According to TM, Sn2Ag5 (space group #2) (-1.6% biaxial strain in the (010) plane) has an average DOS within approximately ±0.2 eV of the Fermi level of 0.327 states/eV per atom.

According to r2SCAN+D3(BJ), Sn2HfTe6 (space group #12) (-1% uniaxial strain along [001]) (remark: doubtful) has an average DOS within approximately ±0.2 eV of the Fermi level of 0.427 states/eV per atom.

At the OFR2 level, SrMgZn2Ga2 (space group P-3m1) shows an average DOS within approximately ±0.2 eV of the Fermi level of 0.368 states/eV per atom.

At the OFR2 level, Co2YP2 (space group #129) shows an average DOS within approximately ±0.2 eV of the Fermi level of 0.504 states/eV per atom, a DOS spin polarization near EF of 8.97 % and a maximum local spin moment of 0.586 μB.

At the HSE06 level, CoCaSb2 (space group #129) (at 8 GPa) shows an average DOS within approximately ±0.2 eV of the Fermi level of 0.251 states/eV per atom, a DOS spin polarization near EF of 29.15 % and a maximum local spin moment of 1.752 μB.

At the PBEsol level, Sn4AlAg3La2 (space group #115) shows an average DOS within approximately ±0.2 eV of the Fermi level of 0.262 states/eV per atom.

At the SOGGA level, CoFeSe (space group #164) shows an average DOS within approximately ±0.2 eV of the Fermi level of 1.056 states/eV per atom, a DOS spin polarization near EF of -27.83 % and a maximum local spin moment of 2.555 μB.

At the r²SCAN level, Cu4CdO5 (space group #139) shows an average DOS within approximately ±0.2 eV of the Fermi level of 0.582 states/eV per atom.

According to LDA, Al4SnRhSc (space group #123) has an average DOS within approximately ±0.2 eV of the Fermi level of 0.332 states/eV per atom.

At the PBEsol level, YZnGa2 (space group P4/nmm) shows an average DOS within approximately ±0.2 eV of the Fermi level of 0.490 states/eV per atom.

According to PBEsol, Li2BeSn (space group F-43m) has an average DOS within approximately ±0.2 eV of the Fermi level of 0.029 states/eV per atom, a polycrystalline shear modulus in the Voigt-Reuss-Hill approximation of 45.58 GPa, a Hill-averaged Young's modulus of 106.4 GPa, a C11 of 92.93 GPa, a C12 of 33.57 GPa and a C44 of 60.77 GPa.

At the r2SCAN+D3(BJ)-ATM+SOC level, MoTa2S5Se (space group #8) shows an average DOS within approximately ±0.2 eV of the Fermi level of 0.576 states/eV per atom.

According to HSE06, CuNiY (space group #51) has an average DOS within approximately ±0.2 eV of the Fermi level of 0.462 states/eV per atom.

According to optB88-vdW, AgF2 (space group Cmce) (+1.5% biaxial strain in the (010) plane, other dimensions held) has an average DOS within approximately ±0.2 eV of the Fermi level of 0.551 states/eV per atom.

At the HSE06 level, AgAl2Te4 (space group P-42m) shows an average DOS within approximately ±0.2 eV of the Fermi level of 0.423 states/eV per atom, a polycrystalline shear modulus in the Voigt-Reuss-Hill approximation of 10.56 GPa, a Hill-averaged Young's modulus of 28.31 GPa, a C11 of 46.03 GPa, a C12 of 31.70 GPa and a C13 of 18.20 GPa.

According to AM05, Ni2PtFe3 (space group #65) (+2.4% shear strain between [001] and [100]) has an average DOS within approximately ±0.2 eV of the Fermi level of 0.621 states/eV per atom, a DOS spin polarization near EF of -40.84 % and a maximum local spin moment of 2.682 μB.

At the r²SCAN level, Al2Ga2N3P (space group #160) (+0.5% biaxial strain in the (0001) plane) shows an average DOS within approximately ±0.2 eV of the Fermi level of 0.069 states/eV per atom, an energy relative to the unstrained structure of 0.584 meV per atom and a half-trace of the in-plane stress tensor (compression negative) of 1.494 GPa.

At the WC level, Mn2FeGaN (space group P4/mmm) shows an average DOS within approximately ±0.2 eV of the Fermi level of 1.058 states/eV per atom, a DOS spin polarization near EF of -45.60 % and a maximum local spin moment of 2.890 μB.

At the LDA level, Cd4SnSe5 (space group R-3m) shows an average DOS within approximately ±0.2 eV of the Fermi level of 0.129 states/eV per atom.

At the AM05 level, Al5RhZr (space group #123) shows an average DOS within approximately ±0.2 eV of the Fermi level of 0.326 states/eV per atom.

According to PBEsol, Sr3Ga2SnGe (space group Imm2) has an average DOS within approximately ±0.2 eV of the Fermi level of 0.294 states/eV per atom.

At the vdW-DF2 level, IrPt (space group I41/amd) shows an average DOS within approximately ±0.2 eV of the Fermi level of 1.511 states/eV per atom, a Fermi-surface average of vF of 3.604 10⁵ m/s, a polycrystalline shear modulus in the Voigt-Reuss-Hill approximation of 87.34 GPa, a Hill-averaged Young's modulus of 230.5 GPa, a C11 of 300.3 GPa and a C12 of 172.3 GPa.

At the PBEsol level, InPtLaO6 (space group #149) shows an average DOS within approximately ±0.2 eV of the Fermi level of 0.797 states/eV per atom.

At the TASK level, NbHf2Se6 (space group #12) shows an average DOS within approximately ±0.2 eV of the Fermi level of 0.329 states/eV per atom.

According to GAM, Al3Zn3Zr2 (space group #47) has an average DOS within approximately ±0.2 eV of the Fermi level of 0.312 states/eV per atom.

According to LDA, CuPd3Mg4 (space group #166) has an average DOS within approximately ±0.2 eV of the Fermi level of 0.359 states/eV per atom.

According to PBEsol, Mn2Co3Ge (space group P-3m1) (at 6 GPa) has an average DOS within approximately ±0.2 eV of the Fermi level of 0.332 states/eV per atom, a DOS spin polarization near EF of 99.66 %, a polycrystalline shear modulus in the Voigt-Reuss-Hill approximation of 115.5 GPa, a Hill-averaged Young's modulus of 301.3 GPa, a C11 of 448.4 GPa and a C12 of 177.4 GPa.

According to r²SCAN, Mg3Au4Mn (space group #139) has an average DOS within approximately ±0.2 eV of the Fermi level of 0.291 states/eV per atom, a DOS spin polarization near EF of -6.22 % and a maximum local spin moment of 4.141 μB.

At the r²SCAN level, Ti2SiGe (space group #47) shows an average DOS within approximately ±0.2 eV of the Fermi level of 0.522 states/eV per atom and a Fermi-surface average of vF of 3.919 10⁵ m/s.

At the optB86b-vdW level, SnZn3Rh4 (space group #139) shows an average DOS within approximately ±0.2 eV of the Fermi level of 0.318 states/eV per atom.

At the r²SCAN level, Ir3NbV2 (space group #123) shows an average DOS within approximately ±0.2 eV of the Fermi level of 0.989 states/eV per atom, a polycrystalline shear modulus in the Voigt-Reuss-Hill approximation of 121.1 GPa, a Hill-averaged Young's modulus of 318.6 GPa, a C11 of 485.8 GPa, a C12 of 159.5 GPa and a C13 of 213.3 GPa.

According to PBEsol, PbGaZr4C2 (space group #187) has an average DOS within approximately ±0.2 eV of the Fermi level of 0.289 states/eV per atom.